Calculated properties

r2SCAN ΔSCF on r2SCAN+rVV10 geometries predicts that a surface Al atom (bonded to F and 4 O, and to S of the adsorbate; 1.8 Å below the adsorbate-free surface's top heavy atom) beside intact adsorbed H2S on a-Al2O3 (7.2 F/nm²) (areal coverage of 0.90 per square nanometer) (remark: its lab check passed, but had no case like this; one small patch, and a learned potential made the glass; the surface is metastable, as it has a lower form; a bond of the surface opens) has a XPS chemical shift of Al 2p3/2 from the substrate component of 0.56 eV, an Al 2p3/2 CLS in the initial-state approximation, relative to the substrate peak of 0.55 eV and a final-state (screening) contribution to the Al 2p3/2 binding energy shift from the substrate line of 0.01 eV.